DFT results

At the r2SCAN+rVV10 level, trigonal BiGaTiS5 (space group P3, No. 143) shows a V/N of 22.3 Å3/atom.
At the r2SCAN+rVV10 level, orthorhombic Pt4CuSb3 (space group Cmcm, No. 63) shows a formation energy per atom of -0.35 eV/atom.